Simulation summary

Calculations on Ta3Al2C (space group No. 213) (element: Ta) with DFT (r2SCAN) yield a mean screening shift of Ta 4f7/2 of 0.18 eV.